| crystal | space group | theory | 11 component of the elastic stiffness tensor in Voigt notation [GPa] | 12 component of the elastic stiffness tensor in Voigt notation [GPa] | 13 component of the elastic stiffness tensor in Voigt notation [GPa] | 33 component of the elastic stiffness tensor in Voigt notation [GPa] | 44 component of the elastic stiffness tensor in Voigt notation [GPa] | 66 component of the elastic stiffness tensor in Voigt notation [GPa] |
|---|---|---|---|---|---|---|---|---|
| Ti4Pd | I4/mmm | r2SCAN meta-GGA | 166 | 109 | 106 | 164 | 62.2 | 45.0 |